Calculated properties

## Na2AgI3 in P-3m1, +1.6% biaxial strain in the (0001) plane
LDA results
strain-induced change in total energy: 1.771 meV/atom
average in-plane stress (σxx + σyy)/2 (tensile > 0): 0.625 GPa

## Fe2Ni in C2/m, +1% biaxial strain in the (001) plane
MACE-MPA-0 (machine-learned potential) results
volume per atom: 12 Å3/atom

## orthorhombic TaWN2 in Pmm2, ε_biax = -1.5% in the (001) plane
r2SCAN results
longest W bond length in the first coordination shell: 2.199 Å
(001) out-of-plane strain: 0.985 %

## orthorhombic ordered Ta0.5Nb0.5N in Pmm2, ε_biax = +3% in the (001) plane
PBEsol results
volume per atom: 11 Å3/atom